r²SCAN+rVV10 predicts that a free-standing (-111) film of 5 cation layers cut from monoclinic (P21/c) ZrO2 (with 3 NH3 taken up on each face per 44 Å² cell) (remark: not checked against measurements) has an average bond length in cation layer 1 from the surface (averaged over both surfaces) of 2.157 Å, an average bond length in cation layer 2 from the surface (averaged over both surfaces) of 2.142 Å and an average bond length in cation layer 3 from the surface (averaged over both surfaces) of 2.141 Å. r²SCAN+rVV10 predicts that an isolated slab with 8 metal-atom layers built from bulk ferroelectric Pca21 Hf₀.₅Zr₀.₅O₂ in the (011) orientation (adsorbed NH₂⁻/H⁺ pairs at 1 per 37 Å² (anion on the positive face, cation on the negative), alternately stacked Hf and Zr planes, polar direction parallel to c) (remark: not checked against measurements) has an average bond length d_avg in cation layer 1 counted from the face on the positive side of the polarization of 2.096 Å, an average bond length d_avg in cation layer 2 counted from the face on the positive side of the polarization of 2.136 Å, an average bond length d_avg in cation layer 3 counted from the face on the positive side of the polarization of 2.144 Å, an average bond length d_avg in cation layer 4 counted from the face on the positive side of the polarization of 2.140 Å, an average bond length d_avg in cation layer 5 counted from the face on the positive side of the polarization of 2.139 Å and an average bond length d_avg in cation layer 6 counted from the face on the positive side of the polarization of 2.137 Å. r²SCAN+rVV10 predicts that a free-standing (111) film of 5 cation layers cut from cubic (Fm-3m) HfO2 (at -1.5% biaxial strain, bare, held to its symmetry) (remark: not checked against measurements; keeps its phase only while its symmetry is held) has an average bond length in cation layer 1 from the surface (averaged over both surfaces) of 2.171 Å, an average bond length in cation layer 2 from the surface (averaged over both surfaces) of 2.170 Å and an average bond length in cation layer 3 from the surface (averaged over both surfaces) of 2.175 Å.